An interstitial hydrogen atom (H_i) in KZn4P3 [#166] was studied in HSE06, where its transition level ε(-1/+1) measured from the VBM equals 0.87 eV and its transition level ε(-1/+1) measured down from the CBM equals 0.33 eV.
Within HSE06, fluorine on the selenium site (F_Se) in TlLaGeSe4 [#61] (8c site (0.03, 0.69, 0.0)) is found to have a transition level ε(-1/+1) measured from the VBM of 1.02 eV and a transition level ε(-1/+1) measured down from the CBM of 0.97 eV.
Within HSE06, an interstitial hydrogen atom (H_i) in beta-MgSO4 is found to have a transition level ε(-1/+1) measured from the VBM of 4.99 eV and a transition level ε(-1/+1) measured down from the CBM of 2.85 eV.
Within HSE06, a fluorine-site vacancy (v_F) in NaVO2F2 [#4] (on the 2a site, fractional coordinates 0.36, 0.5, 0.24) (remark: further charges may be stable) is found to have a transition level ε(0/+1) measured from the VBM of 2.39 eV and a transition level ε(0/+1) measured down from the CBM of 1.47 eV.